formula & space group & system & method & remark & result \\
\hline
HgCdS$_{2}$ & P3m1 & 2/2 SL & r2SCAN & - & mean lattice thermal conductivity at 300 K 1.563 W/(m K); lattice thermal conductivity across the c axis at 300 K 1.844 W/(m K); mean lattice thermal conductivity at 300 K with a single isotope of each element 1.585 W/(m K) \\
CaLiP & P-6m2 & - & PBEsol & doubtful: two programs disagree under PBEsol & mean lattice thermal conductivity at 300 K 3.183 W/(m K); lattice thermal conductivity across the c axis at 300 K 2.626 W/(m K); lattice thermal conductivity along the c axis at 300 K 4.298 W/(m K); mean lattice thermal conductivity at 300 K with a single isotope of each element 3.218 W/(m K) \\